Simulation summary

MACE-MPA-0 (machine-learned potential) gives Nb2VMo in Fm-3m a lowest optical phonon at the zone centre (negative if imaginary) of 184.1 cm⁻¹.